{"formula": "Re at the Σ19 (116)[1-10] symmetric tilt grain boundary in bcc Mo", "case": "one solute atom per 0.61 nm²", "xc": "DFT (r2SCAN)", "remark": "not checked against measurements", "energy change on moving the solute from a substitutional site in bulk Mo to its most stable site on either fracture surface [eV]": -0.16}
{"formula": "reaction Al(CH3)3* → Al(CH3)2* + CH3* on Al-terminated θ-CuAl2(001) precovered with 1.6 dmap per nm²", "case": "1.83 nm² cell, dmap: 1-dimethylamino-2-propoxide", "xc": "optB88-vdW//rev-vdW-DF2", "remark": "the same calculation in rev-vdW-DF2 missed its lab check on clean surfaces' barriers; the layer rearranges into a higher form than its reference, and a lower one may exist", "E_a from the adsorbed reactant [eV]": 0.41, "transition-state energy referenced to the vapour-phase reactant [eV]": -0.72}
{"formula": "CH3CH2CHC* dissociation to CH3CHCHC* + H* at the (10-15) surface of ruthenium", "xc": "r2SCAN+rVV10//rev-vdW-DF2", "remark": "the same calculation in rev-vdW-DF2 missed its lab check", "E_a from the adsorbed reactant [eV]": 0.06}
{"formula": "InGaZnO4 (IGZO)", "sg": "#10", "case": "antisite zinc on the gallium sublattice (Zn_Ga), no cation disorder, net spin moment per supercell 1 μB in charge state 0 and 0 μB in charge state -1", "xc": "HSE06 + one-dimensional multiphonon theory", "remark": "other routes probably dominate; such values missed their lab check badly, and real capture can be far faster", "direct MPE hole capture cross section at 150 K (initial charge -1) [cm²]": 5.4e-15, "direct MPE hole capture cross section at 450 K (initial charge -1) [cm²]": 1.5e-15, "hole trapping coefficient at 300 K via direct multiphonon emission, trap charge state -1 prior to capture [cm³/s]": 2.1e-08, "thermal activation energy of σ_p near 300 K, hole capture by the defect in charge state -1 [eV]": -0.03}
{"formula": "BF2(NH3)⁺ + F + 2e⁻ channel in electron ionization of gaseous BF3(NH3)", "xc": "ωB97M-V//ωB97X-D3(BJ)", "remark": "not checked against measurements; a structure keeps a stray imaginary mode", "thermochemical threshold at 0 K [eV]": 12.66}
{"formula": "aqueous cleavage of the B-O bond of B(OH)2-OPO(OH)2 (a cluster model of borophosphosilicate glass) by OH⁻", "case": "1 M etchant, 3 more waters treated explicitly, associative channel", "xc": "ωB97M-V/C-PCM//B3LYP-D4", "remark": "this method missed its lab check", "activation free energy at 25 °C (largest rise from the reactants or any earlier minimum) [kJ/mol]": 25.6, "common logarithm of the transition-state theory (TST) rate per bond per second in 1 molar etchant at 25 °C": 8.3}
{"formula": "methyl-functionalized amorphous SiO2 (model of SiOCH) with 2.8 Si-CH3/nm² and 1.4 OH/nm²", "case": "AlCl3 adsorbed on a full inhibitor layer of (dimethylamino)trimethylsilane (bound by SiMe3(NMe2) + H* → SiC3H9* + C2H7N; 0.7 per nm²), surface cell area 1.45 nm²", "xc": "r2SCAN+rVV10", "remark": "one patch of a glass that a learned potential made; the slab may have a lower form", "shortest aluminum–oxygen distance, from the molecule to the surface [Å]": 1.93, "elevation of the precursor's Al above the highest non-hydrogen atom of the undisturbed layer [Å]": -1.5, "Bader net charge of the adsorbate [e]": 0.01}
{"formula": "hydrogenated amorphous SiCN with 21 atomic percent hydrogen (simulated as Si46N32C26H28)", "case": "reaction Si-N + H2O → Si-OH + H-N of one molecule with one Si-N bond, for a single 1.84 Å bond selected for its low transition-state energy, attacked Si coordinated by 1 N and 3 C, leaving N by 3 Si at 84° and 132° to that bond", "xc": "r2SCAN+rVV10", "remark": "this method missed its lab check on reaction energies; the glass is a bond-switching model; this glass's gap and easiest reactions may be those of defects", "Δ_rG at 25 °C and gas partial pressures of 1 bar each [eV]": -1.14, "Δ_rG at 400 °C and gas partial pressures of 1 bar each [eV]": -0.49, "Δ_rG at 900 °C and gas partial pressures of 1 bar each [eV]": 0.34}
{"formula": "amorphous In-Ga-Zn oxide (In:Ga:Zn = 1:1:4)", "case": "O atom (bonded to 1 In and 3 Zn; 2.67 Å from the defect) (the higher in coupling of 2 such) at an O vacancy holding one H (charge -1; as H on metal; the missing O was bonded to 4 Zn; nearest metals Zn at 1.5 Å, Zn at 1.7 Å, In at 2.1 Å, Zn at 2.7 Å and Zn at 3.3 Å)", "xc": "DFT (r2SCAN)", "remark": "such values missed their lab check; a learned potential made the glass; it may ionize in a larger cell; metals trap two of the electrons, and in HSE06 such forms are almost never as stable as charge +1", "NQCC C_Q for ¹⁷O [MHz]": 2.71, "quadrupolar asymmetry parameter η_Q": 0.03}
{"formula": "bare Cu(111) surface", "case": "reaction BuPO3H2 → C4H10O3P* + H* (by C-H scission; BuPO3H2 = butylphosphonic acid), surface cell area 1.48 nm²", "xc": "optB88-vdW//r2SCAN+rVV10", "remark": "r2SCAN+rVV10 missed its lab check on barriers", "E_a from the adsorbed state [eV]": 1.73, "apparent activation energy relative to the separated reactants [eV]": 0.55}
{"formula": "La-doped layered hexagonal Al0.67Sc0.33N (8.33% of cation sites, layers held flat)", "case": "on a wurtzite-phase (0001) template at 0% epitaxial strain, single quasirandom Al28Sc16La4N48 supercell", "xc": "HSE06 on r2SCAN+rVV10 geometries", "remark": "this method missed its lab check", "computed E_g (counting any defect levels) [eV]": 2.2}
{"formula": "NiSi (nickel monosilicide)", "sg": "#62", "case": "Si excess of 0.2 at.%", "xc": "RPBE + dilute-defect thermodynamics", "remark": "the same calculation in r2SCAN missed its lab check on diffusion in compounds; a lower path may exist", "sum of effective vacancy formation and migration energies for Ni vacancy diffusion along b at 300 °C [eV]": 1.96, "Q_eff ∥ b (300 °C, Si antisite-vacancy pair, formation + migration) [eV]": 1.71}
{"formula": "the gas-phase dissociative electron attachment e⁻ + PO2I → PO2 + I⁻", "xc": "PBE0-D3(BJ)//ωB97X-D3(BJ)", "remark": "not checked against measurements", "thermochemical threshold at 0 K [eV]": -0.72}
{"formula": "O-deficient site (V_O) with added F close to the a-Al2O3/a-In3GaZn2O8 interface", "case": "at a depth of 2.6 Å in amorphous In3GaZn2O8 from interface 1", "xc": "hybrid DFT (HSE06)", "remark": "one site in one model; the defect moves or rebonds away from this site; a lower structure may be missing; not checked against measurements", "energy required to remove the F atom to a free atom, with the Fermi level at the VBM of amorphous In3GaZn2O8 [eV]": 2.96, "E_bind of F (isolated-atom reference, positive = stable against loss of the atom), E_F at mid-gap of amorphous In3GaZn2O8 [eV]": 4.09}
{"formula": "gas-phase ligand exchange MoCp(CO)2(NO) + AlH3 → MoH(CO)2(NO) + AlH2Cp", "xc": "ωB97X-D3(BJ)", "length of the first reactant's molybdenum–carbon bond undergoing reaction [Å]": 2.34, "Mo-C Mayer BO (reacting bond, reactant 1)": 1.78, "q(Mo) (Hirshfeld, reactant 1) [e]": 0.36, "reacting Al-H bond distance in reactant 2 [Å]": 1.59, "Mayer bond index for the Al-H bond that reacts in the second reactant": 0.95, "Hirshfeld (stockholder) charge of aluminum in the second reactant [e]": 0.49}
{"formula": "Al-substituted rutile TiO2 with interstitial hydrogen (8-f.u. supercell, 1 Al_Ti, 1 H_i)", "case": "most stable configuration found, (110)-oriented film pseudomorphic on SnO2, P1 symmetry", "xc": "DD-PBE0 on r2SCAN+rVV10 geometries", "remark": "not checked against measurements", "computed E_g [eV]": 3.8}